DFT results

Task: estimate the LAK on r²SCAN geometries result for a Ga atom (bonded to 4 O; 3.76 Å from the defect) at interstitial H (charge +1; as a hydroxyl; nearest metals Zn at 2.3 Å, Zn at 2.4 Å, In at 2.5 Å, Ga at 2.7 Å and Ga at 3.4 Å) in low-density amorphous InGaZnO4 (5.53 g/cm³) (remark: such values missed their lab check; a learned potential made the glass).
Answer: ⁷¹Ga C_Q 15.8 MHz